Simulation summary

Compound; Case; Method; Remark; O K-edge absorption cross section at the 1st of 4 peaks [Mb]; O K-edge XAS peak cross-section (peak 2 of 4) [Mb]; Absolute height of the 3rd of 4 oxygen K-edge absorption peaks [Mb]; Oxygen K-edge X-ray absorption cross section at peak 4 of 4 [Mb]
InGaZnO₄ (amorphous, low density, 5.24 g/cm³); O atom (neighbours Ga at 1.83 Å (which has 4 O), Ga at 1.89 Å (5 O), Ga at 1.95 Å (5 O)), quenched sample no. 1, free of defects, convolved with a 1 eV broadening function, energies calibrated on the observed peak of ZnO; r2SCAN with half a core hole; "not checked against measurements; a learned potential made the glass"; 1.09; 1.01; 0.90; 0.97